Task: estimate the DFT (r2SCAN) result for CaNi2Ga2 [I4/mmm, no. 139].
Answer: volume 16.4 Å³ per atom

Task: estimate the DFT (PBEsol) result for a neutral Sb vacancy (site 3 of 3) in Sr2CaPd3Sb4 [P-4m2, no. 115] (30-atom cell, μ_i = μ_i(pure element)).
Answer: defect formation energy 1.73 eV

Q: What does DFT (PBEsol) give for a (001) slab of Sr4RhPt [C2/c, no. 15] (film thickness 11.1 Å)?
A: The surface energy is 0.67 J/m².

Q: What does DFT (PBEsol) give for a neutral Sc vacancy (6-fold site) in MgSc4C2S [P-6m2, no. 187] (32-atom cell, μ_i = μ_i(pure element))?
A: The defect formation energy is 5.38 eV.

Q: What does DFT (LDA) give for a (11-20) slab of YNbN2 [P6_3/mmc, no. 194] (film thickness 6.3 Å)?
A: The density of states within about 0.2 eV of the Fermi level is 0.538 states/eV per atom.

Task: estimate the DFT (LDA) result for Ca-site Mg in CaCu2O3 [Pmmn, no. 59] (site fraction 1/8) (remark: doubtful: it includes the strain energy of another functional's geometry).
Answer: substitution energy 1.16 eV

Q: What does r²SCAN+rVV10 give for a neutral Mo-on-Co antisite (next to 10 Co and 2 Mo) in MoCo8 [I4/mmm] (27-atom cell)?
A: The density of states within about 0.4 eV of the Fermi level is 0.954 states/eV per atom, the spin polarisation near the Fermi level is -33.70 %, the net spin moment of the cell is 38.95 μB and the largest spin moment on one atom is 1.867 μB.

Task: estimate the PBEsol+U result for FeBi2SnO6 [P2_1/c, no. 14].
Answer: net moment 0.40 μB per atom

Task: estimate the rVV10 result for InBiS [C2/m].
Answer: bulk modulus 19 GPa

Task: estimate the PET-OMat-S (machine-learned potential) result for Ag3Rh3Co6Al4 [Cm, no. 8] (remark: doubtful: the cell and its end members may not have kept one structure).
Answer: energy of mixing from Rh3Co3Al2 and Ag3Co3Al2 in the Pm structure 82.32 meV/atom

Task: estimate the PET-OMAD-S (machine-learned potential) result for KAuTe2 [P4/mbm, no. 127].
Answer: energy of formation -0.45 eV per atom

Task: estimate the MACE-MPA-0 (machine-learned potential) result for Cr3MoFe16Rh4 [P-43m, no. 215].
Answer: shear modulus (Hill average) 104.6 GPa, Young's modulus (Hill average) 264.1 GPa, highest zone-centre vibration of the computed cell 307.1 cm⁻¹, energy of mixing from CrFe4Rh and MoFe4Rh in the F-43m structure 0.917 meV/atom, Poisson's ratio (Hill average) 0.263 and longitudinal speed of sound in a polycrystal 6.053 km/s